Calculated properties

HSE06 on r2SCAN geometries run on a-InGaZnO4 model prepared by cooling at 270 K/ps, O vacancy (charge +1; the missing O was bonded to 2 In and 1 Zn; nearest metals Zn at 1.9 Å, In at 2.2 Å, In at 2.5 Å, Zn at 2.8 Å and Zn at 3.1 Å) (remark: not checked against measurements; a learned potential made the glass; this form is never the stable one in HSE06) finished: standard deviation of the whole ESR pattern from In, Ga and H hyperfine splittings = 326.9 mT, standard deviation of the whole ESR pattern from In, Ga and H hyperfine splittings (without the nucleus that adds most) = 6.5 mT, participation ratio of the spin (as a share of a cell of about 170 atoms) = 0.040
hybrid DFT (HSE06) run on zinc-blende AlAs (F-43m), vacancy of Al next to a vacancy of As, in its lowest form at each charge (remark: not checked against measurements) finished: transition level above the valence band top at a hydrostatic volume change of -1.5% (0/-2) = 1.089 eV, transition level above the valence band top at a hydrostatic volume change of +1.5% (0/-2) = 1.282 eV, transition level above the valence band top at +2% biaxial strain in the (001) plane in the most favourable orientation (0/-2) = 1.190 eV, transition level above the valence band top at +1% strain under uniaxial stress along [110] in the most favourable orientation (0/-2) = 1.191 eV